Simulation summary

| compound | symmetry | system | functional | Drude plasma energy ħω_p [eV] |
|---|---|---|---|---|
| hexagonal YSi2 | P6/mmm | - | r2SCAN, from the optical spectrum | 7.04 |
| ZrTa2C3 | P-3m1 | - | r2SCAN, from the optical spectrum | 6.31 |
| monoclinic K3Cu8Te2S4 | C2/m | - | r2SCAN+rVV10, from the optical spectrum | 1.87 |
| orthorhombic HfTa3Ga2 | Fmm2 | - | r2SCAN, from the optical spectrum | 3.67 |
| MgCu4Sn-type YMgNi4 | - | wavelength: 800, thickness: 10 | PBEsol, from the optical spectrum | 3.54 |
| Zr2S3 | C2/m | - | r2SCAN, from the optical spectrum | 3.92 |
| MgAg6Sn | P-6m2 | - | r2SCAN, from the optical spectrum | 6.85 |